Calculated properties

crystal & space group & system & experiment & functional & remark & result \\
\hline
CdPbBr$_2$I$_2$ & C2/m, #12 & 2D form, 3-layer stack & - & PBEsol+D3(BJ) & - & ionization potential (IP) 6.26 eV \\
InTlCu$_2$S$_4$ & I$\bar{4}$, #82 & titanium incorporated on the indium sublattice, on 1 of 4 sublattice sites & - & PBEsol & - & theoretical energy gap between occupied and unoccupied states 0.000 eV \\
Fe$_2$LaSi & R3m, #160 & neutral silicon on the iron site (site 1 of 2), supercell size: 32 atoms & - & PBEsol & - & density of electronic states g(E) within roughly 0.4 eV on either side of the Fermi level 0.881 states/eV per atom; spin polarization near the Fermi level 13.51 %; maximum site-projected spin moment 1.297 μ_B \\
NbFeBa$_2$O$_6$ & P4/mmm, #123 & - & - & r2SCAN+rVV10 & not the ground state & density of electronic states g(E) within roughly 0.4 eV on either side of the Fermi level 0.136 states/eV per atom; spin polarization near the Fermi level -49.52 %; maximum site-projected spin moment 3.929 μ_B \\
Ba2TiNbO6 & P4/mmm & neutral O interstitial, 30-atom cell, from the pure elements & - & MACE-MPA-0 (machine-learned potential) & - & defect formation energy -0.62 eV \\
In5N2AsSb2 & Cm & (010) surface, 6.0 Å film & - & HSE06 & - & theoretical minimum direct band gap 0.964 eV \\
Y2AgSn & P4/mmm & neutral Y vacancy, 32-atom cell, from the pure elements & - & r²SCAN & - & defect formation energy 1.55 eV \\
(0 1 0) Sn$_2$BaTe$_3$ surface & P$\bar{1}$, #2 & 7.0 Å thin film & - & r²SCAN & - & ionization potential (IP) 5.19 eV \\
TlHBr2 & - & (100) film, about 7 Å thick (on the ordered crystal's own axes), with I for the outermost Br & - & HISS+SOC & - & theoretical band gap 3.31 eV \\
(0 0 1) TaRb$_2$FrTe$_4$ surface & I$\bar{4}$2m, #121 & 9.2 Å thin film & - & HISS & - & theoretical minimum direct band gap 2.361 eV \\
tetragonal Pt$_2$Si & - & antimony incorporated on the platinum sublattice, Sb doping level: 25% & - & r2SCAN+SOC & - & density of electronic states g(E) within roughly 0.4 eV on either side of the Fermi level 0.400 states/eV per atom \\
CoFeTi$_2$Sb$_2$ & I$\bar{4}$2d, #122 & - & - & PBEsol & - & mean atomic volume 16.6 Å³ per atom \\
SrCo3Ge2 & P6/mmm & - & - & PBEsol & - & density of electronic states g(E) within roughly 0.4 eV on either side of the Fermi level 0.969 states/eV per atom \\
WZr$_2$Si$_2$ & P4/mbm, #127 & neutral zirconium vacancy, vs. pure elements, 30 atoms/cell & - & PBEsol & - & defect formation energy 4.67 eV \\
W2SSe3 & Pmm2 & neutral W vacancy (site 3 of 4), 24-atom cell, from the pure elements & - & rVV10 & doubtful & defect formation energy 4.62 eV \\
MgGeP$_2$ & P$\bar{4}$m2, #115 & - & MgGeP2 (sphalerite, F-43m): band gap 2.0 eV & B1WC & - & theoretical largest E$_g$ near the Fermi energy 1.079 eV; theoretical energy gap between occupied and unoccupied states 1.079 eV \\